Calculated properties

Formula, System, Method, Remark, Result
Mo substituting for Rh at the Σ5 (310)[001] symmetric tilt grain boundary in CsCl-type RhAl, one solute atom per 0.84 nm², PBEsol, not checked against measurements, segregation energy from a substitutional site in bulk RhAl (negative if bound) (most stable site) -0.52 eV
"RhAl(110)/SiO₂(0001) coincidence interface (α-quartz, O-terminated), Si on Al site", "solute occupying an Al site 0.8 Å from the interface plane, one per 1.25 nm², surface cells matched 10:6, rotated by 0°, SiO₂ strained 0.9% and -1.1%", r²SCAN, "not checked against measurements; an idealized interface, with no sites tried inside the SiO2; the partner has distorted", segregation energy from a substitutional site in bulk RhAl (negative if bound) -0.78 eV